Simulation summary

1. SiMe3(NMe2) adsorbed on bare α-quartz SiO2(0001), closed by siloxane bridges, coverage 0.70 per nm², intact: ωB97M-V//r2SCAN+rVV10 (remark: not checked against measurements) adsorption energy (negative if bound) -0.59 eV
2. cyclo[CH(SiI3)CHCHCHCH] adsorbed on Si-terminated C49-TiSi2(021) (axes a < c < b): rev-vdW-DF2 (remark: this method missed its lab check) adsorption energy (negative if bound) -1.37 eV, formation energy (against HI(g), SiH4(g), CH4(g) and H2(g)) 2.44 eV
3. Hf(MeCp)2Me(OMe) adsorbed on Mo(110), with half a layer of O in threefold hollows (2×1), adsorbed without dissociation, 0.55/nm²: rev-vdW-DF2 (remark: not checked against measurements; at best metastable, as a reacted form is lower in r2SCAN+rVV10) adsorption energy (negative if bound) -1.44 eV
4. Ti(OMe)4 adsorbed on hydroxylated α-Al2O3(0001), with 15.3 bridging OH per nm², adsorbed without dissociation, 0.73/nm²: ωB97M-V//r2SCAN+rVV10 (remark: not checked against measurements; counts from the monomer, though the vapour can be largely dimers) adsorption energy (negative if bound) -1.40 eV
5. XeF2 on 1 ML H-capped Si(110) (one H atop each top Si), adsorbed without dissociation, 0.80/nm²: r2SCAN+rVV10 (remark: not checked against measurements; at best metastable, as a reacted form is lower in r2SCAN+rVV10) adsorption energy (negative if bound) -0.23 eV
6. N2H4 on an initially clean (111) surface of Cu2O, adsorbed without dissociation, 0.81/nm²: r2SCAN+rVV10 adsorption energy (negative if bound) -1.78 eV
7. adsorbed H2O on amorphous InGaZnO4 at an OH coverage of 6.9 groups per nm², adsorbed without dissociation, 0.86/nm²: ωB97M-V//r2SCAN+rVV10 (remark: not checked against measurements; one small patch, and a learned potential made the glass; the surface is metastable, as it has a lower form) adsorption energy (negative if bound) -0.98 eV
8. EtCOOH adsorbed on a free monolayer of MoS2, adsorbed without dissociation, 0.72/nm²: ωB97M-V//r2SCAN+rVV10 (remark: not checked against measurements) adsorption energy (negative if bound) -0.45 eV